Calculated properties

With HSE06, we obtain for orthorhombic Ga2GeO5 (011) (Pnnm) (O termination above GaO2, from the bulk band edges) an E_vac − E_CBM of 4.24 eV.
Calculations on a nitrogen dopant on a selenium site (NSe) in orthorhombic InLiSe2 (4a site (0.08, 0.63, 0.38), most favorable growth conditions for the defect) with r2SCAN+rVV10 with HSE06 band edges yield a defect formation enthalpy with the Fermi energy at midgap of 2.53 eV.
With r²SCAN, we obtain for tetragonal GaNi4La2Sb3 (001) (P-4m2) (a half layer of La termination above Sb) a work function φ of 2.73 eV.
With r2SCAN with HSE06 band edges, we obtain for Mg on Sm's site in BaSm2PtO5 (P4/mbm) (remark: further charges may be stable) a ZPL energy for electron capture by the 0 charge state of 3.26 eV, a Franck-Condon shift d_FC for capture of an electron by a center of charge 0 of 0.75 eV, a mean phonon energy of the q → q − 1 electron-capture transition with q = 0 of 71 meV, a lower bound to the Huang-Rhys S factor for electron capture at a centre in charge state 0 of 10.5, a classical NMP barrier (e⁻ capture, initial charge state 0) of 2.11 eV and a peak photon energy emitted if electron capture by the 0 charge state is radiative of 2.51 eV.